First-principles data

| Compound | Symmetry | System | Functional | Calculated smallest direct gap [eV] |
|---|---|---|---|---|
| GeSc2S4 | I-4m2 | - | DFT-PBEsol | 0.893 |
| SnZrGe4Si2O16 | Cm, monoclinic | uniaxially strained by -0.8% along [001] | DFT-PBEsol | 2.095 |
| TiSiO4 | Cmmm | +1.5% biaxial strain in the (010) plane | DFT-PBE | 1.109 |
| AlSc2N3 | P-3m1, trigonal | uniaxially strained by +2% along [11-20] | WC | 1.266 |
| HfSiC2 | P63mc | - | r²SCAN+rVV10 | 1.347 |
| Fe2GeS2Se | Pc | -2.4% uniaxial strain along [001] | GLLB-SC | 0.551 |
| YRbF4 | R-3m, rhombohedral | same cell size and shape as KYF4 | HSE06@PBE | 9.662 |
| NbLa3O7 | Cmcm, orthorhombic | uniaxially strained by +2.4% along [100] | HSE06@PBE | 4.861 |